Computed values

Ti$_{3}$Nb$_{2}$VGeSi$_{2}$ (Amm2, No. 38) was studied in HSE06, where its density of states N(E) averaged over approximately E$_{F}$ ± 0.2 eV equals 0.491 states/eV per atom.

Within MS2, BaMnAs (P4/nmm, No. 129) (on the lattice of BaMnP) is found to have a density of states N(E) averaged over approximately E$_{F}$ ± 0.2 eV of 0.541 states/eV per atom, a spin polarization P close to the Fermi level of -34.84 % and a max. atomic spin moment m$_{s}$ of 2.059 μ_B.

Within LDA, HfZrCuAgSn$_{4}$ (Pmm2, No. 25) is found to have a density of states N(E) averaged over approximately E$_{F}$ ± 0.2 eV of 0.486 states/eV per atom.

Within v2-sregTM, Ta2In2C (R-3m) is found to have a density of states N(E) averaged over approximately E$_{F}$ ± 0.2 eV of 0.374 states/eV per atom.